| crystal | symmetry | system | functional | remark | κL at 200 K [W/(m K)] | κL at 400 K [W/(m K)] | κL at 600 K [W/(m K)] |
|---|---|---|---|---|---|---|---|
| wurtzite AlN | P63mc | V on Al's site, charge +2, no free-carrier scattering, 1e20 defects/cm³, averaged over directions | HSE06 (partly with r²SCAN force constants) + T-matrix and Boltzmann transport | the same calculation in r2SCAN missed its lab check on dopants that give free carriers; the defect's scattering is probably a little low | 350 | 154 | 102 |
| 3C-GaP | - | substitutional W on the Ga site, charge -1, no free-carrier scattering, 1e20 defects/cm³ | r²SCAN + T-matrix and Boltzmann transport | this method missed its lab check on dopants that give free carriers; the defect's scattering is probably a little low | 57.7 | 32.6 | 23.4 |
| zinc-blende BP | F-43m | Ge on B's site, charge +1, no free-carrier scattering, 1e20 defects/cm³ | r²SCAN + T-matrix and Boltzmann transport | this method missed its lab check on dopants that give free carriers | 268 | 129 | 91.0 |
| wurtzite GaN | - | interstitial Li atom, charge +1, no free-carrier scattering, 1e20 defects/cm³, averaged over directions | r²SCAN + T-matrix and Boltzmann transport | this method missed its lab check on dopants that give free carriers; the defect's scattering is probably a little low | 263 | 119 | 79.5 |